DFT results

[r²SCAN+rVV10] amorphous SiO2 with 4.1 OH per nm², etch step (*O)2SiF2 + H2O(g) → (*O)SiF2(OH) + *OH (H2O breaking the Si-O back bond; once the site has reacted with 1 HF), at a site where one Si atom starts bonded to F at 1.57, F at 1.58, O at 1.59, O at 1.61 Å, 1.45 nm² cell (remark: this method missed its lab check on barriers; one patch of a glass that a learned potential made; one site of one small amorphous model; the surface is metastable, as it has a lower form): activation barrier relative to the adsorbed state = 1.23 eV, energy of the transition state relative to the isolated reactants = 0.51 eV, transition-state energy relative to the final state, ETS − EFS = 0.71 eV
[r²SCAN+rVV10] otherwise H-terminated Ge(110), reaction SnH4(g) → SnH3* + H* (dissociative adsorption) at two bonded surface atoms (bare Ge and bare Ge), surface cell area 1.36 nm² (remark: this method missed its lab check on barriers): activation barrier relative to the adsorbed state = 0.32 eV, apparent activation energy (TS relative to the separated reactants) = -0.16 eV, reverse barrier height Eb,rev = 1.85 eV, overall kinetic barrier (largest cumulative energy climb between any state and a later one) = 0.32 eV
[rev-vdW-DF2//r²SCAN+rVV10] otherwise H-covered 4H-SiC(11-20), reaction NH3(g) → NH2* + H* (dissociative adsorption; NH2 goes to the Si atom and H to the C atom) at two bonded surface atoms (bare Si and bare C), 1.07 nm² cell (remark: r2SCAN+rVV10 missed its lab check on barriers): activation barrier relative to the adsorbed state = 0.49 eV, apparent activation energy (TS relative to the separated reactants) = -0.88 eV, reverse barrier height Eb,rev = 2.35 eV
[rev-vdW-DF2//r²SCAN+rVV10] OH-terminated α-Al2O3(0001) with a bridging-OH coverage of 15.3 per nm², reaction O-H* + SiMe3Cl → O-SiMe3* + HCl (first ligand exchange), surface cell area 1.37 nm² (remark: r2SCAN+rVV10 missed its lab check on barriers; a lower path may exist): activation barrier relative to the adsorbed state = 1.69 eV, apparent activation energy (TS relative to the separated reactants) = 1.23 eV, overall kinetic barrier for reaction and desorption (largest cumulative climb between any state and a later one) = 1.69 eV